Computed values

formula; symmetry; theory; result
Na2Er2O(BO3)2; P2_1/c, #14; r²SCAN; "mh* along c 3.9 m₀; hole mass along the b-axis 8.1 m₀; mh* normal to the bc plane 15 m₀"
Cs2KWF6; R-3m; r2SCAN+U; "me* in the ab plane 0.49 m₀; effective electron mass in the c direction 0.48 m₀"
Ca2H2Te; I4/mmm, #139; r2SCAN shifted to the HSE06 gap; "long-wavelength limit of the optical refractive index n∞ 2.39; optical permittivity ε_opt 5.71; refractive index n (λ = 589 nm) 2.57; birefringence in the long-wavelength limit 0.011; birefringence at 589 nm 0.033; photon energy hν at the 1 per micron onset of direct absorption 2.68 eV"
NbPCl10; P-1, #2; r2SCAN+rVV10; K0 12 GPa